Crystal; System; Method; Remark; Initial-state O 1s binding energy relative to the average for oxygen in the defect-free film [eV]; Initial-state O 1s core-level binding energy shift relative to the same atom in the defect-free structure [eV]
amorphous gallium zinc oxide with an atomic Ga:Zn ratio of 1:1; "O atom (bonded to 1 Ga and 3 Zn; 3.28 Å from the defect) at interstitial H (charge -1; as a hydroxyl; nearest metals Zn at 2.3 Å, Zn at 2.4 Å, Ga at 2.6 Å, Zn at 2.9 Å and Ga at 2.9 Å)"; DFT-r2SCAN; "not checked against measurements; a learned potential made the glass; metals trap two of the electrons; includes a lasting rearrangement of the glass; without the cell's charged background, about 0.2 eV higher per unit of positive charge; with the core hole its sign may differ"; 0.27; 0.02
a-InGaZnO (In:Ga:Zn = 1:3:2); "O atom (bonded to 2 Ga and 1 Zn; 2.94 Å from the defect) at an O vacancy (charge +2; the missing O was bonded to 1 In and 2 Ga; nearest metals Ga at 2.4 Å, In at 2.5 Å, Ga at 2.5 Å, Zn at 2.9 Å and Zn at 3.3 Å)"; DFT-r2SCAN; "not checked against measurements; a learned potential made the glass; without the cell's charged background, about 0.2 eV higher per unit of positive charge; with the core hole its sign may differ"; 0.16; 0.21
amorphous Ga₂O₃ (a-Ga₂O₃); "O atom (bonded to 3 Ga; 3.28 Å from the defect) at an O vacancy (charge +2; the missing O was bonded to 4 Ga; nearest metals Ga at 2.1 Å, Ga at 2.2 Å, Ga at 2.3 Å, Ga at 2.5 Å and Ga at 3.4 Å)"; DFT-r2SCAN; "not checked against measurements; a learned potential made the glass; without the cell's charged background, about 0.2 eV higher per unit of positive charge; with the core hole its sign may differ"; 0.34; 0.35
amorphous Ga-Zn oxide (Ga:Zn = 5:1); "O atom (bonded to 3 Ga; 3.56 Å from the defect) at interstitial H (charge +1; as a hydroxyl; nearest metals Ga at 2.4 Å, Ga at 2.5 Å, Ga at 2.9 Å, Ga at 3.1 Å and Zn at 3.3 Å)"; DFT-r2SCAN; "not checked against measurements; a learned potential made the glass; without the cell's charged background, about 0.2 eV higher per unit of positive charge; with the core hole its sign may differ"; 0.24; 0.13
amorphous Ga-Zn oxide (Ga:Zn = 1:5); "O atom (bonded to 4 Zn; 2.97 Å from the defect) at an O vacancy (charge +2; the missing O was bonded to 1 Ga and 2 Zn; nearest metals Ga at 1.8 Å, Zn at 2.1 Å, Zn at 2.5 Å, Zn at 3.2 Å and Zn at 3.6 Å)"; DFT-r2SCAN; "not checked against measurements; a learned potential made the glass; without the cell's charged background, about 0.2 eV higher per unit of positive charge; with the core hole its sign may differ"; 0.24; 0.50
a-InGaZnO (In:Ga:Zn = 2:1:3); "O atom (bonded to 2 In and 2 Zn; 3.98 Å from the defect) at an O vacancy (charge +2; the missing O was bonded to 2 In and 2 Zn; nearest metals Zn at 1.8 Å, In at 2.6 Å, Zn at 2.6 Å, In at 2.7 Å and In at 3.4 Å)"; DFT-r2SCAN; "not checked against measurements; a learned potential made the glass; includes a lasting rearrangement of the glass; without the cell's charged background, about 0.2 eV higher per unit of positive charge; with the core hole its sign may differ"; 0.50; -0.26
amorphous gallium zinc oxide with an atomic Ga:Zn ratio of 2:1; "O atom (bonded to 3 Ga and 1 Zn; to 2 Ga and 1 Zn without the defect; 3.95 Å from the defect) at an O vacancy (charge +2; the missing O was bonded to 2 Ga and 1 Zn; nearest metals Ga at 2.0 Å, Ga at 2.3 Å, Zn at 2.5 Å, Ga at 3.1 Å and Ga at 3.4 Å)"; DFT-r2SCAN; "not checked against measurements; a learned potential made the glass; includes a lasting rearrangement of the glass; without the cell's charged background, about 0.2 eV higher per unit of positive charge; with the core hole its sign may differ"; 0.68; -0.20
amorphous In-Ga-Zn oxide (In:Ga:Zn = 1:3:6); "O atom (bonded to 1 Ga and 2 Zn; 3.95 Å from the defect) at an O vacancy holding one H (charge +1; as H on metal; the missing O was bonded to 1 Ga and 3 Zn; nearest metals Ga at 1.7 Å, Zn at 2.0 Å, Zn at 2.1 Å, Zn at 2.6 Å and Zn at 3.4 Å)"; DFT-r2SCAN; "not checked against measurements; a learned potential made the glass; without the cell's charged background, about 0.2 eV higher per unit of positive charge; with the core hole its sign may differ"; -0.07; 0.07
amorphous In-Zn oxide (In:Zn = 2:1); "O atom (bonded to 2 In and 2 Zn; 2.81 Å from the defect) at interstitial H (charge -1; as H on metal; nearest metals In at 1.8 Å, In at 1.8 Å, In at 3.2 Å, In at 3.5 Å and In at 3.6 Å)"; DFT-r2SCAN; "not checked against measurements; a learned potential made the glass; usually not the lowest form at this charge; includes a lasting rearrangement of the glass; without the cell's charged background, about 0.2 eV higher per unit of positive charge; with the core hole its sign may differ"; 0.27; -0.08
a-InGaZnO (In:Ga:Zn = 3:1:1); "O atom (bonded to 3 In; 2.83 Å from the defect) at an O vacancy with one H 2.7 Å away (charge -1; as H on metal; the missing O was bonded to 2 In and 1 Ga; the metals nearest to the vacant site are In at 1.5 Å, Ga at 1.7 Å, In at 2.9 Å, Zn at 3.2 Å and In at 3.3 Å)"; DFT-r2SCAN; "not checked against measurements; a learned potential made the glass; metals trap two of the electrons, and in HSE06 such forms are almost never as stable as charge +1; includes a lasting rearrangement of the glass; without the cell's charged background, about 0.2 eV higher per unit of positive charge; with the core hole its sign may differ"; -0.31; -0.12
amorphous In-Ga-Zn oxide (In:Ga:Zn = 1:4:1); "O atom (bonded to 3 Ga; 3.55 Å from the defect) at an O vacancy (charge +2; the missing O was bonded to 2 Ga and 1 Zn; nearest metals Ga at 2.2 Å, Zn at 2.5 Å, Ga at 2.9 Å, Ga at 3.0 Å and Ga at 3.2 Å)"; DFT-r2SCAN; "not checked against measurements; a learned potential made the glass; includes a lasting rearrangement of the glass; without the cell's charged background, about 0.2 eV higher per unit of positive charge; with the core hole its sign may differ"; 0.81; -0.09
amorphous indium gallium oxide with an atomic In:Ga ratio of 1:2; "O atom (neighbours Ga at 1.86 Å (which has 4 O), Ga at 1.88 Å (4 O), Ga at 1.96 Å (5 O); 2.95 Å from the defect) at an O vacancy holding one H (charge -1; as H on metal; the missing O was bonded to 3 Ga; nearest metals Ga at 1.9 Å, Ga at 2.1 Å, Ga at 2.4 Å, Ga at 2.7 Å and Ga at 3.4 Å)"; DFT-r2SCAN; "not checked against measurements; a learned potential made the glass; it may ionize in a larger cell; metals trap two of the electrons, and in HSE06 such forms are almost never as stable as charge +1; without the cell's charged background, about 0.2 eV higher per unit of positive charge; with the core hole its sign may differ"; 0.50; 0.77